Computed values

Crystal	Space group	Theory	Result
CuPd$_{2}$O$_{5}$	C2/c	r²SCAN+U	average net Bader charge per Cu atom 1.26 e; average net Bader charge per Pd atom 1.52 e; average net Bader charge per O atom -0.86 e
Cm$_{2}$Ti$_{2}$O$_{5}$S$_{2}$	I4/mmm	r2SCAN	⟨q$_{Bader}$⟩(Cm) 1.97 e; average net Bader charge per Ti atom 2.32 e; average net Bader charge per O atom -1.22 e; average net Bader charge per S atom -1.23 e
KLiAg$_{2}$Cl$_{6}$	P1	r²SCAN+rVV10	average net Bader charge per K atom 0.88 e; average net Bader charge per Li atom 0.92 e; average net Bader charge per Ag atom 0.82 e; average net Bader charge per Cl atom -0.57 e
Y$_{3}$SiSe$_{2}$	Immm	r2SCAN	average net Bader charge per Y atom 1.74 e; average net Bader charge per Si atom -2.18 e; average net Bader charge per Se atom -1.53 e
IrGaSn	I4/mmm	r2SCAN	average net Bader charge per Ir atom -1.27 e; average net Bader charge per Ga atom 0.54 e; average net Bader charge per Sn atom 0.74 e
ScWMo	Imma	r2SCAN	average net Bader charge per Sc atom 1.53 e; average net Bader charge per W atom -0.89 e; average net Bader charge per Mo atom -0.64 e
TlCeZnSe3	Cmcm	r²SCAN+rVV10	average net Bader charge per Tl atom 0.61 e; average net Bader charge per Ce atom 1.79 e; average net Bader charge per Zn atom 0.70 e; average net Bader charge per Se atom -1.03 e
YScRh$_{2}$Ga$_{4}$	Amm2	r2SCAN	average net Bader charge per Y atom 1.69 e; average net Bader charge per Sc atom 1.60 e; average net Bader charge per Rh atom -1.33 e; average net Bader charge per Ga atom -0.16 e
Pt(NH$_{3}$)$_{4}$Cl$_{2}$·4NH$_{3}$	P2$_{1}$/c	r²SCAN+rVV10	average net Bader charge per Pt atom 0.69 e; average net Bader charge per N atom -1.15 e; average net Bader charge per H atom 0.42 e; average net Bader charge per Cl atom -0.77 e
Sc4MgAgIn2	R-3m	r2SCAN	average net Bader charge per Sc atom 1.36 e; average net Bader charge per Mg atom 1.03 e; average net Bader charge per Ag atom -1.58 e; average net Bader charge per In atom -2.45 e
Ga2CrTe4	P-3m1	r²SCAN+rVV10	average net Bader charge per Ga atom 0.64 e; average net Bader charge per Cr atom 0.96 e; average net Bader charge per Te atom -0.56 e
KCoAlCl$_{6}$	C2	r²SCAN+U+rVV10	average net Bader charge per K atom 0.88 e; average net Bader charge per Co atom 1.28 e; average net Bader charge per Al atom 2.47 e; average net Bader charge per Cl atom -0.77 e